| Formula | System | Functional | Remark | Result |
|---|---|---|---|---|
| amorphous InGaZnO4 with 6.9 OH per nm² | surface O atom (bonded to H, and to C of the adsorbate; 1.3 Å above the adsorbate-free surface's top heavy atom) beside reacted CO (turned into CHO2 (with OH from the slab, on In and Zn)), coverage 0.86 per nm² | r²SCAN on r²SCAN+rVV10 geometries | one small patch, and a learned potential made the glass; the surface is metastable, as it has a lower form; other products may be lower | net Bader charge of the oxygen atom in the ground state -1.20 e; Q_Bader of O (final state, incl. core-hole charge) -0.88 e |
| bare Mo(110) | full inhibitor layer of 1-octanethiol (bound by OctSH → C8H17S* + ½ H2), 1.54 nm² cell, 5.9 molecules per nm² | optB88-vdW//r²SCAN+rVV10 | r2SCAN+rVV10 missed its lab check on layers' densities and losses | mean reaction energy per molecule -3.09 eV; adsorption reaction energy of the weakest-bound molecule in the layer (negative = exothermic) -3.68 eV |